DFT results

When interstitial C at the Al-terminated θ-CuAl₂(001)/N-terminated WC-type TaN(0001) coincidence interface (one solute atom per 1.08 nm², matched at 3:15 surface cells, rotated by 15°, TaN strained by 0.1% and -3.7%) is calculated with RPBE (remark: not checked against measurements; an idealized interface, with no sites tried inside the TaN), the segregation energy from an interstitial site in bulk CuAl2 (negative if bound) (most stable site) is -0.48 eV.